DFT results

| Crystal | System | Theory | Remark | Result |
|---|---|---|---|---|
| the gas-phase oxidative addition CoH(PF3)3 + NH3 → CoH2(NH2)(PF3)3 | - | transition-state theory with Eckart tunneling on r²SCAN-D4//ωB97X-D3(BJ) | the same calculation in ωB97M-V missed its lab check on rates; a lower saddle may exist; needs a change of spin, so may be far slower; may be far slower at low pressure; the pair may be trapped as a complex; a path in another spin may be far faster | log10 of the rate constant in cm³ molecule⁻¹ s⁻¹ (100 °C, quintet path, high-pressure limit) -61.2; log10 of the rate constant in cm³ molecule⁻¹ s⁻¹ (200 °C, quintet path, high-pressure limit) -50.8; log10 of the rate constant in cm³ molecule⁻¹ s⁻¹ (300 °C, quintet path, high-pressure limit) -44.0; log10 of the rate constant in cm³ molecule⁻¹ s⁻¹ (400 °C, quintet path, high-pressure limit) -39.2 |
| a-InGaZnO4 at a low density of 5.53 g/cm³ | O atom (neighbours Ga at 1.82 Å (which has 4 O), Zn at 1.89 Å (4 O), Zn at 1.90 Å (5 O)), melt-quench model no. 6, without defects, 1 eV smearing, energy calibration from the experimental ZnO peak position | LAK with a full core hole on r²SCAN geometries | not checked against measurements; a learned potential made the glass | peak absorption cross section at the oxygen K edge (1st peak out of 3) 1.06 Mb; O K-edge XAS peak cross-section (peak 2 of 3) 0.98 Mb; O K-edge NEXAFS cross section at the 3rd of 3 maxima 0.41 Mb |
| gas-phase dissociation ZrCl3(SMe)⁺ → ZrCl3 + SMe⁺ (rearranged) | - | ωB97M-V//ωB97X-D3(BJ) | not checked against measurements | reaction energy for dissociation at 0 K 2.17 eV |
| cubic GaAs | Ti_{Ga}, q = -1, S = 2/2, without phonon–carrier scattering, n_def = 1×10²⁰ cm⁻³ | HSE06 (partly with r²SCAN force constants) + T-matrix and Boltzmann transport | the same calculation in r2SCAN missed its lab check on dopants that give free carriers; the defect's scattering is probably a little low; leaves out scattering by the defect's spin or reorientation; from a small supercell, whose images affect the defect strongly | average phonon-defect scattering rate at 0.5 THz due to force-constant changes only 0.045 ns⁻¹; average phonon-defect scattering rate at 1 THz due to force-constant changes only 0.89 ns⁻¹; average phonon-defect scattering rate at 1.5 THz due to force-constant changes only 8.0 ns⁻¹; average phonon-defect scattering rate at 2 THz due to force-constant changes only 59 ns⁻¹; average phonon-defect scattering rate at 3 THz due to force-constant changes only 30 ns⁻¹; average phonon-defect scattering rate at 4 THz due to force-constant changes only 2.3 ns⁻¹ |